Calculated properties

| crystal | symmetry | system | theory | result |
|---|---|---|---|---|
| Cd4Hg2Se5Te | P3m1 | Ga substituting for Cd (site 4 of 4), 1 in 16 | r²SCAN | lattice constant a 4.408 angstrom; unit-cell parameter c 21.44 angstrom; average distance from the dopant site to its 4 nearest neighbors 2.497 angstrom; relative variation of the volume per atom -0.210 % |
| Zn3V2O8 | Cmce | Cd substituting for V, 1 in 4 | r²SCAN | lattice constant a 6.010 angstrom; unit-cell edge length b 11.93 angstrom; unit-cell parameter c 8.394 angstrom; average distance from the dopant site to its 4 nearest neighbors 2.165 angstrom; relative variation of the volume per atom 4.492 % |
| tetragonal Rh₆MnTa | No. 123 | Hf_{Ta}, 1-in-4 replacement | r2SCAN+rVV10 | substitutional energy -0.4 eV |
| Mo3PtSe2S2Te4 | Cm | - | WC | density of states N(E) averaged over approximately EF ± 0.4 eV 0.381 states/eV per atom |